Computed values

- clean α-Al₂O₃(0001), surface Al atom (bonded to 3 O, and to Cl of the adsorbate; 0.6 Å above the adsorbate-free surface's top heavy atom) beside reacted HCl (split into Cl (on Al) and H (on O)), adsorbed at an areal density of 0.73/nm²: HSE06 ΔSCF on r2SCAN+rVV10 geometries (remark: its lab check passed, but had no case like this; its calibration, in a metal, may not carry over; other products may be lower) core-level Al 2p3/2 binding energy (from the vacuum level of the adsorbate-free surface, calibrated to one measured line) 78.63 eV